First-principles data

According to DFT (PBEsol), the band of the O-H stretch of hydrogen-bonded OH bonded to Si (one mode per cell) at the reacting site after the step O-H* + Hf(MeCp)2Me(OMe) → O-Hf(MeCp)Me(OMe)* + MeCpH on α-cristobalite SiO2(101) with 4.9 single silanols per nm² (1.6 nm² cell) (remark: the product may have lower forms) has a mean length of the stretching bonds of 1.010 Å.